1. hydroxyl-terminated hexagonal La2O3(0001) with a surface OH density of 10.0 nm⁻², reaction O-ZrCl3* + H2O → O-ZrCl2(OH)* + HCl (co-reactant's ligand exchange; following O-H* + ZrCl4 → O-ZrCl3* + HCl; the grafted Zr is bonded to one O and two OH of the surface), cell cross-section 1.20 nm² parallel to the surface: transition-state theory on rev-vdW-DF2//r²SCAN+rVV10 (remark: r2SCAN+rVV10 missed its lab check on barriers; the barrier may be largely the molecule's release from another site; the products lie above the transition state) log k (base 10, s⁻¹) referenced to the adsorbed state, T = 400 °C 6.9
2. H/Ge(001)-(2×1), H-covered everywhere but the reaction site, reaction CH3* + H* → CH4(g) (recombinative desorption) at neighbouring atoms of two dimers in one row (Ge-CH3 and Sn-H), cell cross-section 2.56 nm² parallel to the surface: transition-state theory on rev-vdW-DF2//r²SCAN+rVV10 (remark: r2SCAN+rVV10 missed its lab check on barriers) base-10 logarithm of the barrier-crossing rate constant in s⁻¹ at 300 °C -3.5, base-10 logarithm of the barrier-crossing rate constant in s⁻¹ at 400 °C -1.0, base-10 logarithm of the barrier-crossing rate constant in s⁻¹ at 500 °C 0.8
3. clean GaAs (110) facet, reaction AsH2C(CH3)3(g) → AsHC(CH3)3* + H* (dissociative adsorption; AsHC(CH3)3 goes to the Ga atom and H to the As atom) at two bonded surface atoms (bare Ga and bare As), cell cross-section 1.35 nm² parallel to the surface: transition-state theory on HSE06-D3(BJ)//r²SCAN+rVV10 (remark: r2SCAN+rVV10 missed its lab check on barriers) log k (base 10, s⁻¹) referenced to the adsorbed state, T = 400 °C 3.9, log k (base 10, s⁻¹) referenced to the adsorbed state, T = 550 °C 5.6, log k (base 10, s⁻¹) referenced to the adsorbed state, T = 700 °C 6.7
4. amorphous-state GaF3, ligand transfer F* + Hacac → acac* + HF, which hands acac to a top Ga atom (originally bonded to 5 F), simulation cell with a 1.39 nm² cross-section parallel to the surface: transition-state theory on rev-vdW-DF2//r²SCAN+rVV10 (remark: r2SCAN+rVV10 missed its lab check on barriers; a lower path may exist; one site of one small amorphous model; the products lie above the transition state) common logarithm of the elementary-step rate constant in s⁻¹ at 150 °C, referenced to the adsorbed state 3.1, common logarithm of the elementary-step rate constant in s⁻¹ at 250 °C, referenced to the adsorbed state 4.9, common logarithm of the elementary-step rate constant in s⁻¹ at 350 °C, referenced to the adsorbed state 6.2
5. H/Si(001)-(2×1), H-covered everywhere but the reaction site, reaction P(SiH3)3(g) → P(SiH3)2* + SiH3* (dissociative adsorption) at neighbouring atoms of two dimers in one row (bare Si and bare Si), cell cross-section 2.36 nm² parallel to the surface: transition-state theory on r²SCAN+rVV10 (remark: this method missed its lab check on barriers; a lower path may exist) log k (base 10, s⁻¹) referenced to the adsorbed state, T = 400 °C 12.1, log k (base 10, s⁻¹) referenced to the adsorbed state, T = 600 °C 12.2, log k (base 10, s⁻¹) referenced to the adsorbed state, T = 800 °C 12.3, log k (base 10, s⁻¹) referenced to the adsorbed state, T = 1000 °C 12.3
6. hydroxylated (101) face of α-cristobalite (SiO2) bearing 4.9 Q³ silanols per nm², etch step (*O)3SiCl + HCl(g) + H2O(g) → (*O)2SiCl2 + *OH + H2O(g) (HCl breaking the Si-O back bond, with H2O as the proton's relay), computational cell spanning 1.63 nm² in the surface plane: transition-state theory on r²SCAN+rVV10 (remark: this method missed its lab check on barriers; a higher saddle may lie on the way; a lower path may exist; a proton is already shared or passed in the adsorbed state) decadic logarithm of the barrier-crossing rate constant in s⁻¹ from the adsorbed state at 25 °C -23.0, decadic logarithm of the barrier-crossing rate constant in s⁻¹ from the adsorbed state at 250 °C -7.3, decadic logarithm of the barrier-crossing rate constant in s⁻¹ from the adsorbed state at 600 °C 1.1
7. α-PdCl2, (110) surface, ligand transfer Cl* + Zn(C2H5)2 → C2H5* + ZnCl(C2H5), which hands C2H5 to a top Pd atom (originally bonded to 4 Cl), simulation cell with a 1.55 nm² cross-section parallel to the surface: transition-state theory on HSE06-D3(BJ)//r²SCAN+rVV10 (remark: r2SCAN+rVV10 missed its lab check on barriers) common logarithm of the elementary-step rate constant in s⁻¹ at 150 °C, referenced to the adsorbed state 2.7, common logarithm of the elementary-step rate constant in s⁻¹ at 250 °C, referenced to the adsorbed state 4.6, common logarithm of the elementary-step rate constant in s⁻¹ at 350 °C, referenced to the adsorbed state 5.9
8. hydroxylated α-Al2O3(0001), with 15.3 bridging OH per nm², reaction O-H* + O-Al(iBu)2* → (O)2Al(iBu)* + isobutane (later ligand exchange; following O-H* + Al(iBu)3 → O-Al(iBu)2* + isobutane; the grafted Al is bonded to one O and one OH of the surface), 1.37 nm² cell: transition-state theory on r²SCAN+rVV10 (remark: this method missed its lab check on barriers) common logarithm of the barrier-crossing rate coefficient in s⁻¹ at 100 °C 3.9, common logarithm of the barrier-crossing rate coefficient in s⁻¹ at 200 °C 5.9, common logarithm of the barrier-crossing rate coefficient in s⁻¹ at 300 °C 7.1, common logarithm of the barrier-crossing rate coefficient in s⁻¹ at 400 °C 8.0
9. bare MgO(100), ligand transfer O* + SOBr2 → O-SOBr* + Br*, which hands Br to a top Mg atom (originally bonded to 5 O), 1.41 nm² cell: transition-state theory on r²SCAN+rVV10 (remark: not checked against measurements; the ligand ends on another atom) common logarithm of the elementary-step rate constant in s⁻¹ at 150 °C, referenced to the adsorbed state 5.1, common logarithm of the elementary-step rate constant in s⁻¹ at 250 °C, referenced to the adsorbed state 6.5, common logarithm of the elementary-step rate constant in s⁻¹ at 350 °C, referenced to the adsorbed state 7.5
10. otherwise clean AlN(10-10) surface, reaction H* + H* → H2(g) (recombinative desorption) at two top atoms that face each other across a trough (Al-H and N-H), cell cross-section 1.23 nm² parallel to the surface: transition-state theory on r²SCAN+rVV10 (remark: this method missed its lab check on barriers; the products lie above the transition state) base-10 logarithm of the barrier-crossing rate constant in s⁻¹ at 1100 °C 9.1, base-10 logarithm of the barrier-crossing rate constant in s⁻¹ at 1350 °C 9.7, base-10 logarithm of the barrier-crossing rate constant in s⁻¹ at 1600 °C 10.1
11. non-crystalline InGaZnO4 with an adsorbate-free surface, reaction SiCl4 → SiCl3* + Cl* (dissociative adsorption), calculated in a cell of 1.16 square nanometers: transition-state theory on rev-vdW-DF2//r²SCAN+rVV10 (remark: r2SCAN+rVV10 missed its lab check on barriers; one patch of a glass that a learned potential made) decadic logarithm of the unimolecular rate constant (s⁻¹) for reaction of the adsorbed complex at 100 °C 8.9, decadic logarithm of the unimolecular rate constant (s⁻¹) for reaction of the adsorbed complex at 200 °C 9.6, decadic logarithm of the unimolecular rate constant (s⁻¹) for reaction of the adsorbed complex at 300 °C 10.1, decadic logarithm of the unimolecular rate constant (s⁻¹) for reaction of the adsorbed complex at 400 °C 10.4
12. amorphous Si3N4 with 4.3 NH2 and 4.3 NH per nm², etch step (*N)SiF3 + HF(g) + NH3(g) → *NH + NH3(g) + SiF4(g) (HF breaking the last Si-N back bond, with NH3 as the proton's relay; once the site has reacted with 2 HF), at the Si that starts bonded to F at 1.58, F at 1.58, F at 1.58 and N at 1.67 Å, whose 1.67 Å bond breaks, 1.16 nm² cell: transition-state theory on r²SCAN+rVV10 (remark: this method missed its lab check on barriers; its edge-sharing tetrahedra may be unusually reactive; one patch of a glass that a learned potential made; one site of one small amorphous model; the products lie above the transition state; the surface is metastable, as it has a lower form) log10 of the first-order rate constant in s⁻¹ for crossing the barrier, starting from an intermediate, at 25 °C 3.8, log10 of the first-order rate constant in s⁻¹ for crossing the barrier, starting from an intermediate, at 250 °C 7.7, log10 of the first-order rate constant in s⁻¹ for crossing the barrier, starting from an intermediate, at 600 °C 9.8